DFT results

| compound | symmetry | system | theory | harmonic wavenumber ν̃ [1/cm] | harmonic LVM frequency ω after D-for-H substitution at the defect [1/cm] | harmonic frequency with ⁶Li replacing ⁷Li at the defect's Li site [1/cm] |
|---|---|---|---|---|---|---|
| InGaZnO4 | No. 10 | H_i–Li_Zn, Ga and Zn ordered in rows, charge 0, C1 symmetry, local vibrational mode: the 2nd highest of 3, a bend or wag of H across its bond to O | DFT-r2SCAN | 1225 | 893 | 1229 |